Formula, Case, Method, "Near-Fermi-level density of states (DOS, window half-width ≈ 0.2 eV) [states/eV per atom]"
ScNbGe, "(001) surface slab, about 7 Å thick (on the ordered crystal's own axes), with As for the outermost Sc", WC, 0.321